Simulation summary

We ran PET-OMat-S (machine-learned potential) on Be3Mg2SSe4 (R3m, rhombohedral) and found that its single-crystal elastic constant C44 is 12.58 GPa, its Poisson's ratio from the Hill-averaged bulk and shear moduli is 0.322, its polycrystalline longitudinal elastic wave velocity vl is 5.104 km/s, its polycrystalline transverse sound velocity is 2.615 km/s and its Debye temperature derived from elastic moduli is 319.8 K.

We ran Stillinger-Weber (force field) on Hg3S7SeZn5 (P3m1, trigonal) and found that its single-crystal elastic constant C44 is 23.54 GPa, its Poisson's ratio from the Hill-averaged bulk and shear moduli is 0.349, its polycrystalline longitudinal elastic wave velocity vl is 4.574 km/s, its polycrystalline transverse sound velocity is 2.205 km/s and its Debye temperature derived from elastic moduli is 263.1 K.

We ran GFN1-xTB (tight binding) on Al7As3P4 (R3m, rhombohedral) and found that its single-crystal elastic constant C44 is 28.30 GPa, its Poisson's ratio from the Hill-averaged bulk and shear moduli is 0.292, its Vickers hardness HV from an empirical formula is 5.015 GPa, its polycrystalline longitudinal elastic wave velocity vl is 6.171 km/s, its polycrystalline transverse sound velocity is 3.346 km/s and its Debye temperature derived from elastic moduli is 399.8 K.

When Sr2CuSb (Fm-3m) is calculated with r²SCAN, the single-crystal elastic constant C44 is 19.07 GPa, the Poisson's ratio from the Hill-averaged bulk and shear moduli is 0.243, the polycrystalline longitudinal elastic wave velocity vl is 3.696 km/s, the polycrystalline transverse sound velocity is 2.153 km/s and the Debye temperature derived from elastic moduli is 228.4 K.

When Co2AlIn (P-3m1) is calculated with MACE-MPA-0 (machine-learned potential), the single-crystal elastic constant C44 is 64.43 GPa, the Poisson's ratio from the Hill-averaged bulk and shear moduli is 0.294, the polycrystalline longitudinal elastic wave velocity vl is 5.532 km/s, the polycrystalline transverse sound velocity is 2.986 km/s and the Debye temperature derived from elastic moduli is 417.3 K.

When CoFePt5 (R3m, rhombohedral) is calculated with EAM (force field), the single-crystal elastic constant C44 is 61.71 GPa, the Poisson's ratio from the Hill-averaged bulk and shear moduli is 0.373, the polycrystalline longitudinal elastic wave velocity vl is 4.273 km/s, the polycrystalline transverse sound velocity is 1.924 km/s and the Debye temperature derived from elastic moduli is 269.2 K.

When Ni3Ta4 (P6/mmm, hexagonal) is calculated with EAM (force field), the single-crystal elastic constant C44 is 15.22 GPa, the Poisson's ratio from the Hill-averaged bulk and shear moduli is 0.375, the polycrystalline longitudinal elastic wave velocity vl is 3.712 km/s, the polycrystalline transverse sound velocity is 1.660 km/s and the Debye temperature derived from elastic moduli is 227.5 K.

We ran r²SCAN on L12 niobium trialuminide and found that its single-crystal elastic constant C44 is 105.9 GPa, its Poisson's ratio from the Hill-averaged bulk and shear moduli is 0.257, its polycrystalline longitudinal elastic wave velocity vl is 7.192 km/s, its polycrystalline transverse sound velocity is 4.113 km/s and its Debye temperature derived from elastic moduli is 543.3 K.

When CoNb5Si2 (P-4m2, tetragonal) is calculated with PET-OMat-S (machine-learned potential), the single-crystal elastic constant C44 is 41.83 GPa, the Poisson's ratio from the Hill-averaged bulk and shear moduli is 0.326, the polycrystalline longitudinal elastic wave velocity vl is 5.909 km/s, the polycrystalline transverse sound velocity is 3.003 km/s and the Debye temperature derived from elastic moduli is 397.9 K.

We ran MACE-MPA-0 (machine-learned potential) on TaOsAgO6 (P312) and found that its single-crystal elastic constant C44 is 14.31 GPa, its Poisson's ratio from the Hill-averaged bulk and shear moduli is 0.320, its polycrystalline longitudinal elastic wave velocity vl is 3.432 km/s, its polycrystalline transverse sound velocity is 1.766 km/s and its Debye temperature derived from elastic moduli is 248.1 K.

When MgNi5Sn (P4/mmm, tetragonal) (fixed MgPd5Sn cell) is calculated with PET-OMat-S (machine-learned potential), the single-crystal elastic constant C44 is 26.81 GPa, the Poisson's ratio from the Hill-averaged bulk and shear moduli is 0.248, the polycrystalline longitudinal elastic wave velocity vl is 2.890 km/s, the polycrystalline transverse sound velocity is 1.673 km/s and the Debye temperature derived from elastic moduli is 213.4 K.

We ran GGA-PBEsol on Cu2GeSrTe4 (I-42m, tetragonal) and found that its single-crystal elastic constant C44 is 2.31 GPa and its Poisson's ratio from the Hill-averaged bulk and shear moduli is 0.418.

When Pd5TaZn4 (P4/mmm, tetragonal) is calculated with MACE-MPA-0 (machine-learned potential), the single-crystal elastic constant C44 is 82.06 GPa, the Poisson's ratio from the Hill-averaged bulk and shear moduli is 0.327, the polycrystalline longitudinal elastic wave velocity vl is 4.490 km/s, the polycrystalline transverse sound velocity is 2.275 km/s and the Debye temperature derived from elastic moduli is 308.9 K.

When Mo2NbTaTi4 (P-4m2, tetragonal) is calculated with PET-OMat-S (machine-learned potential), the single-crystal elastic constant C44 is 29.26 GPa, the Poisson's ratio from the Hill-averaged bulk and shear moduli is 0.407, the polycrystalline longitudinal elastic wave velocity vl is 4.806 km/s, the polycrystalline transverse sound velocity is 1.903 km/s and the Debye temperature derived from elastic moduli is 250.2 K.

When Ce2MnIr4As3 (P-4m2) is calculated with MACE-MPA-0 (machine-learned potential) (remark: not the ground state), the single-crystal elastic constant C44 is 48.06 GPa, the Poisson's ratio from the Hill-averaged bulk and shear moduli is 0.377, the polycrystalline longitudinal elastic wave velocity vl is 4.269 km/s, the polycrystalline transverse sound velocity is 1.896 km/s and the Debye temperature derived from elastic moduli is 242.7 K.

When Hg8SSe7 (P3m1, trigonal) is calculated with Stillinger-Weber (force field), the single-crystal elastic constant C44 is 17.51 GPa, the Poisson's ratio from the Hill-averaged bulk and shear moduli is 0.338, the polycrystalline longitudinal elastic wave velocity vl is 3.112 km/s, the polycrystalline transverse sound velocity is 1.539 km/s and the Debye temperature derived from elastic moduli is 169.9 K.

When Ag5Ni4 (I4/mmm, tetragonal) is calculated with MACE-MPA-0 (machine-learned potential), the single-crystal elastic constant C44 is 69.76 GPa, the Poisson's ratio from the Hill-averaged bulk and shear moduli is 0.326, the polycrystalline longitudinal elastic wave velocity vl is 4.224 km/s, the polycrystalline transverse sound velocity is 2.147 km/s and the Debye temperature derived from elastic moduli is 291.1 K.

When AlB2InSb4 (I-42m, tetragonal) is calculated with MACE-MPA-0 (machine-learned potential) (remark: doubtful: it relaxed to a cell whose proportions differ from the given one's by over 8%), the single-crystal elastic constant C44 is 27.78 GPa, the Poisson's ratio from the Hill-averaged bulk and shear moduli is 0.353, the Vickers hardness HV from an empirical formula is 3.045 GPa, the polycrystalline longitudinal elastic wave velocity vl is 4.037 km/s, the polycrystalline transverse sound velocity is 1.922 km/s and the Debye temperature derived from elastic moduli is 220.9 K.

When CrGa2S4 (P-3m1, trigonal) is calculated with rVV10, the single-crystal elastic constant C44 is 3.67 GPa and the maximum local spin moment is 3.128 μB.

When CoHg4Y5 (P4/mmm, tetragonal) is calculated with PET-OMat-S (machine-learned potential), the single-crystal elastic constant C44 is 26.85 GPa, the Poisson's ratio from the Hill-averaged bulk and shear moduli is 0.323, the polycrystalline longitudinal elastic wave velocity vl is 3.416 km/s, the polycrystalline transverse sound velocity is 1.745 km/s and the Debye temperature derived from elastic moduli is 200.5 K.

We ran PET-OMat-S (machine-learned potential) on Mn2Ti3AlS8 (R-3m) and found that its single-crystal elastic constant C44 is 26.77 GPa, its Poisson's ratio from the Hill-averaged bulk and shear moduli is 0.329, its polycrystalline longitudinal elastic wave velocity vl is 5.716 km/s, its polycrystalline transverse sound velocity is 2.883 km/s and its Debye temperature derived from elastic moduli is 360.9 K.

When BCdLiN2 (I-4m2, tetragonal) (fixed LiMgBN2 cell) is calculated with GGA-PBEsol, the single-crystal elastic constant C44 is -20.72 GPa.

We ran PET-OMat-S (machine-learned potential) on PtCo2Ni2Al5 (R3m) and found that its single-crystal elastic constant C44 is 45.39 GPa, its Poisson's ratio from the Hill-averaged bulk and shear moduli is 0.374, its polycrystalline longitudinal elastic wave velocity vl is 5.467 km/s, its polycrystalline transverse sound velocity is 2.454 km/s and its Debye temperature derived from elastic moduli is 355.1 K.

We ran MACE-MPA-0 (machine-learned potential) on Fe7GaAl4 (P-3m1) and found that its single-crystal elastic constant C44 is 69.14 GPa, its Poisson's ratio from the Hill-averaged bulk and shear moduli is 0.278, its polycrystalline longitudinal elastic wave velocity vl is 6.287 km/s, its polycrystalline transverse sound velocity is 3.485 km/s and its Debye temperature derived from elastic moduli is 499.5 K.